Calculated properties

RuAl (110) on top of γ-LiAlO2-structured LiAlO$_2$ (100); r2SCAN+rVV10; equilibrium interface separation d$_{eq}$: 2.19 Å
Pm-3m Ba3SnO(110) on R-3 Ba2BiSbO6(10-14); r2SCAN+rVV10 with HSE06 band edges (remark: this method failed a lab check: a barrier's change between two metals on one substrate); n-type Schottky barrier: 0.23 eV
Fe$_3$RhAl$_4$ in P4/mmm; r²SCAN; E above hull: 40 meV/atom; N(E$_F$): 0.26 per eV per atom; bare Sommerfeld coefficient: 4.88 mJ/(mol K²)
Sr$_5$Pt$_2$ in C2/c; r²SCAN; principal EFG component V$_{zz}$ at the Pt site: 8.96 ×10²¹ V/m²; EFG asymmetry (Pt): 0.92
monoclinic Pd2AuTe4 in No. 12; r2SCAN+rVV10; unsigned quadrupole coupling constant (QCC) of Au: 80.6 MHz; highest nuclear quadrupole resonance frequency of gold: 43.9 MHz
orthorhombic Sc$_2$W$_3$O$_{12}$, Cl on the O site, site 8d at 0.17 0.36 0.2, in the growth that favours it most; r2SCAN with HSE06 band edges; ΔH$_f$ (E$_F$ = E$_{VBM}$ + E$_g$/2): 0.52 eV
Ti$_3$Mn$_5$B$_2$ in P4/mbm; r2SCAN + SOC; magnetocrystalline anisotropy constant: -0.040 MJ/m³; MAE: -0.0060 meV per magnetic atom
Rb$_3$Cr$_2$SnBr$_9$ in P$\bar{3}$m1; HSE06; calculated band gap: 0.79 eV
AlCr$_5$Se$_8$ in F$\bar{4}$3m; r²SCAN; Curie point T$_c$: 505 K; mean-field estimate of the ordering temperature: 706 K; Weiss constant θ: 682 K; magnon bandwidth: 192 meV; spin-wave stiffness: 244 meV Å²; exchange stiffness parameter: 5.6 pJ/m
Ca$_2$IrB$_{10}$ in Pbam; r²SCAN; unsigned quadrupole coupling constant (QCC) of Ir: 561 MHz; highest nuclear quadrupole resonance frequency of iridium: 313 MHz
CH$_6$Cl$_5$Hg$_2$N$_3$ in C222$_1$; r2SCAN+rVV10; principal EFG component V$_{zz}$ at the Hg site: -47.8 ×10²¹ V/m²; EFG asymmetry (Hg): 0.22; unsigned quadrupole coupling constant (QCC) of Hg: 448 MHz; highest nuclear quadrupole resonance frequency of mercury: 226 MHz; principal EFG component V$_{zz}$ at the C site: 2.98 ×10²¹ V/m²
RhF3 in R-3c; r²SCAN; hole polaron effective mass: 4.2 m_0
melt-quenched amorphous La$_{20}$Al$_{20}$O$_{60}$, Cl interstitial, mean over sites; HSE06 (remark: this method failed its lab check; a learned potential made the glass); trap level E$_t$ − E$_v$ (0/-1): 1.06 eV; trap depth E$_c$ − E$_t$ (0/-1): 4.21 eV
Pb$_4$V$_2$O$_4$(Se$_2$O$_5$)(SeO$_3$)$_4$ in Fdd2, on the r2SCAN structure; G0W0@r2SCAN, plus r2SCAN's shift by spin-orbit coupling; calculated direct band gap: 4.13 eV
Ta$_4$PtC$_2$ in Cmcm; r²SCAN; principal EFG component V$_{zz}$ at the Pt site: 25.2 ×10²¹ V/m²; EFG asymmetry (Pt): 0.45; EFG asymmetry (C): 0.33
AgCuCoF$_6$ in P$\bar{3}$1c; r2SCAN+U; ΔH$_f$: -1.84 eV per atom